Calculated properties

compound & space group & method & volume per atom [A^3/atom] \\
\hline
PdTeY$_2$ & R3m & LDA & 25.6 \\
Au$_4$RhRu$_3$ & C222 & PET-OMat-S (machine-learned potential) & 15.7 \\